DFT results

Task: estimate the r2SCAN+rVV10 result for the etch step (*O)3SiF + HF(g) + H2O(g) → (*O)2SiF2 + *OH + H2O(g) (HF breaking the Si-O back bond, with H2O as the proton's relay) on hydroxylated α-cristobalite SiO2(101) surface with a single-silanol density of 4.9 OH/nm² (lateral cell area of 1.63 nm²) (remark: not checked against measurements).
Answer: total co-adsorption energy of the two molecules in the initial state, negative for binding -1.33 eV, energy of the separated products relative to the separated reactants 0.08 eV, reaction energy ΔE = E(separated products) − E(separated reactants), best site found -0.47 eV and energy of reaction from the isolated reactants to the adsorbed products, without desorption -0.47 eV

Task: estimate the HSE06-D3(BJ)//r2SCAN+rVV10 with a CCSD(T) cluster correction result for the etch step (*Si)SiF3 + HF(g) + HF(g) → *SiH + HF(g) + SiF4(g) (HF breaking the last Si-Si back bond, with a second HF as the proton's relay; once the site has reacted with 2 HF) on H-terminated Si(110) (one H per surface Si atom) (periodic slab with a lateral area of 1.25 nm²) (remark: not checked against measurements).
Answer: energy change on co-adsorbing the two unreacted molecules (negative means bound) -0.53 eV